DFT results

Task: estimate the r2SCAN+rVV10 result for Hf(NMe2)4 adsorbed on bare MgO(100) (coverage 0.71 per nm², intact).
Answer: shortest bond from adsorbate N to surface Mg 2.29 Å, shortest bond from adsorbate Hf to surface O 2.23 Å, largest change in Hf-N bond length on adsorption 0.115 Å and largest change in C-N bond length on adsorption 0.017 Å